Simulation summary

transition-state theory on optB88-vdW//r²SCAN+rVV10 run on amorphous SiO2 with 4.1 OH per nm², reaction O-H* + HfCl4 → O-HfCl3* + HCl at a full inhibitor layer of butyltrihydroxysilane (bound by Si(nBu)(OH)3 + H* → SiC4H11O2* + H2O; 2.8 per nm²), 1.45 nm² cell, gas at 10 Pa (remark: not checked against measurements; one patch of a glass that a learned potential made; the slab has a lower form; with estimated vibrations) finished: log10 of the rate constant of the reaction from the adsorbed state in s⁻¹ (250 °C) = 0.8